According to PET-OMat-S (machine-learned potential), monoclinic RuNiCu2 intermetallic (Cm) (+2% biaxial strain in the (100) plane) has a strain energy of 9.631 meV/atom and a mean biaxial stress (tension positive) of 5.855 GPa.

According to SevenNet-l3i5 (machine-learned potential), monoclinic ordered Ga0.75Al0.25N (Cm) (-3% biaxial strain in the (010) plane) has a strain energy of 22.38 meV/atom and a mean biaxial stress (tension positive) of -10.47 GPa.

At the SevenNet-0 (machine-learned potential) level, cubic lanthanum aluminum iron oxide (La4Al3FeO12) (Im-3m) (+2.4% biaxial strain in the (001) plane, other dimensions held) shows a strain energy of 16.09 meV/atom and a mean biaxial stress (tension positive) of 9.001 GPa.

According to GFN1-xTB (tight binding), orthorhombic ordered Hf0.25Ti0.75O2 (Cmmm) (-0.75% uniaxial strain along [010]) has a strain energy of 0.443 meV/atom and a longitudinal stress in uniaxial tension (+) or compression (−) of -1.973 GPa.

According to Buckingham (force field), titanium dioxide-II (Pbcn) (+1.6% uniaxial strain along [001], other dimensions held) has a strain energy of 2.984 meV/atom and a longitudinal stress in uniaxial tension (+) or compression (−) of 5.895 GPa.

At the PBEsol level, tetragonal ordered Cd0.5Zn0.5Te (P-4m2) (-1.5% uniaxial strain along [100], other dimensions held) shows a strain energy of 1.882 meV/atom and a longitudinal stress in uniaxial tension (+) or compression (−) of -1.141 GPa.

According to PBEsol, rhombohedral cadmium metastannate (R32) (+3% biaxial strain in the (0001) plane, other dimensions held) (remark: doubtful) has a strain energy of 26.14 meV/atom.

At the PBEsol level, a sheet of HfZr2S6 (+3% uniaxial strain in its plane, at right angles to a shortest lattice vector) shows a strain energy of 7.682 meV/atom and an in-plane uniaxial stress (+ tensile, − compressive) of 2.200 N/m.

According to PBE, monoclinic ordered YSc0.5In0.5N2 (C2/m) (+2% biaxial strain in the (100) plane, other dimensions held) has a strain energy of 13.03 meV/atom and a mean biaxial stress (tension positive) of 7.595 GPa.

At the GFN1-xTB (tight binding) level, wurtzite CuI (P63mc) (+3% uniaxial strain along [0001], other dimensions held) shows a strain energy of 7.313 meV/atom and a longitudinal stress in uniaxial tension (+) or compression (−) of 2.585 GPa.

At the LDA level, rhombohedral scandium aluminate (R3c) (+1.6% biaxial strain in the (0001) plane) shows a strain energy of 7.280 meV/atom and a mean biaxial stress (tension positive) of 7.740 GPa.

According to GFN1-xTB (tight binding), trigonal bismuth monotelluride (P-3m1) (-1% biaxial strain in the (0001) plane) has a strain energy of 0.969 meV/atom and a mean biaxial stress (tension positive) of -0.518 GPa.

According to PBEsol+D3(BJ), AlN (F-43m) (-0.75% uniaxial strain along [111]) has a strain energy of 0.760 meV/atom and a longitudinal stress in uniaxial tension (+) or compression (−) of -3.127 GPa.

According to PET-OMat-S (machine-learned potential), a 2D form of Bi2SeTe2 (+3% biaxial strain in its plane) has a strain energy of 10.75 meV/atom and a mean in-plane 2D stress (positive = tensile) of 1.658 N/m.

According to vdW-DF-C09, monoclinic ordered PtS0.75Se0.75Te0.5 (Pm) (+1.5% uniaxial strain along [100]) has a strain energy of 0.452 meV/atom and a longitudinal stress in uniaxial tension (+) or compression (−) of 0.467 GPa.

At the MEAM (force field) level, NiFe (R-3m) (+2% uniaxial strain along [11-20]) shows a strain energy of 2.672 meV/atom and a longitudinal stress in uniaxial tension (+) or compression (−) of 3.570 GPa.